First-principles data

[r2SCAN] YNa3Si6O15(001) surface (C2/m) (remark: may be polar): E_surf = 1.22 J/m2
[r2SCAN] PdKF5(110) surface (P212121): E_surf = 0.23 J/m2
[r2SCAN] NaMg4V3O12 (I-42d), (114) surface (remark: may be polar): E_surf = 1.14 J/m2
[r2SCAN] Rb2CdZn2GeTe6 (C2/c), (001) surface: E_surf = 0.16 J/m2
[r2SCAN] L12 Ni3Ge(111) surface: E_surf = 1.81 J/m2
[r2SCAN] Ca7LaPt2 (C2/m), (001) surface: E_surf = 0.37 J/m2
[r2SCAN] TiZn2GeN4(101) surface (I-4) (remark: may be polar): E_surf = 2.28 J/m2
[r2SCAN] HgMg4CaSi(001) surface (P4/mmm): E_surf = 0.53 J/m2
[r2SCAN+rVV10] ZrNi2Al4Si (I4/mmm), (101) surface, no spin: E_surf = 1.78 J/m2
[r2SCAN] Y8Pt8O27 (P-4m2), (100) surface: E_surf = 1.18 J/m2
[r2SCAN] Ba4LuYGa2O10 (P-1), (10-1) surface: E_surf = 1.16 J/m2
[r2SCAN] Hf3Au4Sn4 (I-42m), (111) surface (remark: may be polar): E_surf = 1.44 J/m2
[r2SCAN] VO2F(110) surface (Cc) (remark: may be polar): E_surf = 0.34 J/m2
[r2SCAN] PdZn2HgO4(001) surface (P2/m): E_surf = 0.26 J/m2
[r2SCAN] chalcopyrite SnZnN2(111) surface (remark: may be polar): E_surf = 1.67 J/m2
[PBEsol] TaW2B (Cmcm), (170) surface: E_surf = 3.65 J/m2